DFT results

Within PBE phonon scattering with HSE06-matched bands in an energy-diffusion equation, 1.4 µm of GaIn3P4, doped to 2.2e16 cm⁻³ is found to have an electron drift velocity at the onset of breakdown of 0.529 10⁷ cm/s.
GeSi with a thickness of 1.05 µm and a doping concentration of 1 × 10¹⁵ cm⁻³ was studied in PBE phonon scattering with HSE06-matched bands in an energy-diffusion equation, where its electron drift velocity at the onset of breakdown equals 0.795 10⁷ cm/s.
10 µm of 2H-Al3GaN4, doped to 8e15 cm⁻³ was studied in PBE electron-phonon scattering with PBE bands corrected to HSE06, in an energy-diffusion equation, where its electron drift velocity at the onset of breakdown equals 0.776 10⁷ cm/s.
Within PBE phonon scattering with HSE06-matched bands in an energy-diffusion equation, Al₃GaSb₄ with a thickness of 0.65 µm and a doping concentration of 1 × 10¹⁵ cm⁻³ is found to have an electron drift velocity at the onset of breakdown of 0.474 10⁷ cm/s.
Within PBE electron-phonon scattering with PBE bands corrected to HSE06, in an energy-diffusion equation, a 3C-GaN voltage-blocking layer 22 µm thick with a dopant concentration of 2·10¹⁵ cm⁻³ is found to have an electron drift velocity at the onset of breakdown of 1.19 10⁷ cm/s.
Within PBE phonon scattering with HSE06-matched bands in an energy-diffusion equation, InP with a thickness of 1.55 µm and a doping concentration of 1 × 10¹⁵ cm⁻³ is found to have an electron drift velocity at the onset of breakdown of 0.588 10⁷ cm/s.
0.92 µm of GaAs, doped to 1e15 cm⁻³ was studied in PBE phonon scattering with HSE06-matched bands in an energy-diffusion equation, where its electron drift velocity at the onset of breakdown equals 0.512 10⁷ cm/s.